Formula  Space group  Case  Theory  Remark  Result
monoclinic Ga<sub>2</sub>Si<sub>2</sub>O<sub>7</sub>  C2/m, No. 12  Pb<sub>Ga</sub> center, 1 in 8  DFT (PBEsol)  -  calculated widest gap near the Fermi level 2.265 eV; calculated gap between filled and empty levels 0.033 eV
(010) monoclinic Hg<sub>2</sub>CdTe<sub>3</sub> surface  Cc, No. 9  20.7 Å film  r2SCAN meta-GGA  -  electron affinity 4.56 eV
monoclinic Mo<sub>9</sub>WGe<sub>6</sub>  C2, No. 5  Nb<sub>Mo</sub> center (6-fold site), 1 in 18  MS0  -  density of states within about 0.4 eV of the Fermi level 0.631 states/eV per atom
(010) orthorhombic Ge<sub>3</sub>Si surface  Pmm2, No. 25  19.5 Å film, hydrogen-capped  DFT-LDA  -  ionization energy 3.73 eV
tetragonal PtS  -  Rh<sub>Pt</sub> center, 1 in 16  r2SCAN meta-GGA  -  lattice constant a 3.489 Å; lattice constant c 6.129 Å; mean distance from the doped site to its 4 nearest neighbours 2.331 Å; change in volume per atom -0.101 %
monoclinic RhClI<sub>2</sub>  C2/m, No. 12  freestanding sheet, 1 layer  DFT-LDA  -  electron affinity 4.46 eV
orthorhombic Al<sub>4</sub>NiCu<sub>3</sub>Rh<sub>4</sub>  Amm2, No. 38  -  vdW-DF  -  calculated band gap 0.00 eV
PtSbSe  Pmn21  -  MACE-MPA-0 (machine-learned potential)  without LO-TO splitting  highest zone-center phonon 191 cm⁻¹